Co$_{6}$TiSi$_{4}$ (P$\bar{6}$m2); r2SCAN-L; volume per atom 11.5 Å³ per atom
Sn$_{2}$GeSe$_{3}$ (P3m1); DFT (PBEsol); volume per atom 24.7 Å³ per atom
CdZn$_{2}$HgTe$_{4}$ (I$\bar{4}$); SevenNet-l3i5 (machine-learned potential); volume per atom 32.9 Å³ per atom
Ti$_{3}$Ru (Fm$\bar{3}$m); DFT (PBEsol); volume per atom 15.0 Å³ per atom